Task: estimate the DFT-r2SCAN result for the (100) face of HfZn$_{2}$O$_{4}$ [C2/m] (top layer Zn, then O, from the bulk band edges).
Answer: electron affinity 3.0 eV